Calculated properties

MgPb<sub>3</sub>Se<sub>4</sub> (Pm-3m) | DFT-LDA | formation enthalpy -0.64 eV/atom
GeSiC<sub>2</sub> (P-4m2) | PET-MAD-S 1.6+D3(BJ) (machine-learned potential) | formation enthalpy -0.01 eV/atom